Compound & Case & Method & a-axis length [Å] & c [Å] & Density ρ [g/cm3] & ⟨d$_{NN}$⟩ [Å] & Shortest bond length from Al to its first coordination sphere [Å] & Maximum first-shell bond length around aluminum [Å] & lab value \\
\hline
w-aluminium nitride & (0001) in-plane biaxial strain of -2.25% & PBEsol & 3.044 & 5.048 & 3.362 & 1.866 & 1.866 & 1.895 & unstrained AlN (P63mc): density 3.3 g/cm³ (ceramic, 99% purity); unstrained AlN (wurtzite, P63mc): a = 3.112, c = 4.981 Å \\